DFT results

[r2SCAN molecular dynamics] monoclinic-phase HfO₂(-111) without adsorbates, one impact of a neutral 25 eV Ar atom, incident along the normal, aimed at a point 0.1 Å from the middle of the widest gap between the top atoms, on a line that passes 0.30 Å from O 2.0 Å below the top and 1.78 Å from Hf 1.5 Å below the top, slab at 0 K (remark: one trajectory, not a mean): final kinetic energy of the remaining atoms after 181 fs = 7.72 eV, potential energy change at the end of the simulation (181 fs) = 8.72 eV, accumulated damping loss E_damp to the surrounding solid at the last time step (t = 181 fs) = 1.28 eV
[r2SCAN molecular dynamics] clean Pt(111) surface, one impact of a neutral 4 eV Xe atom, incident at 45° from the normal, on a line that passes 0.44 Å from Pt at the top and 1.89 Å from Pt at the top, slab at 0 K (remark: one trajectory, not a mean): final kinetic energy of the remaining atoms after 449 fs = 0.42 eV, potential energy change at the end of the simulation (449 fs) = 0.66 eV, accumulated damping loss E_damp to the surrounding solid at the last time step (t = 449 fs) = 0.43 eV
[r2SCAN molecular dynamics] clean W(110) surface, one impact of a neutral 25 eV Ar atom, incident along the normal, aimed at a point 0.1 Å from the highest W atom, on a line that passes 0.10 Å from W at the top and 1.48 Å from W 2.1 Å below the top, slab at 0 K (remark: one trajectory, not a mean): final kinetic energy of the remaining atoms after 320 fs = 4.87 eV, potential energy change at the end of the simulation (320 fs) = 5.38 eV, accumulated damping loss E_damp to the surrounding solid at the last time step (t = 320 fs) = 2.29 eV
[r2SCAN molecular dynamics] Si(100)-(2×1), with one Br on each dimer atom, one impact of a neutral 50 eV Ar atom, incident at 75° from the normal, on a line that passes 1.68 Å from Br 2.1 Å above the top and 0.29 Å from Br 2.1 Å above the top, slab at 0 K (remark: one trajectory, not a mean): final kinetic energy of the remaining atoms after 188 fs = 0.92 eV, potential energy change at the end of the simulation (188 fs) = 1.43 eV, accumulated damping loss E_damp to the surrounding solid at the last time step (t = 188 fs) = 0.25 eV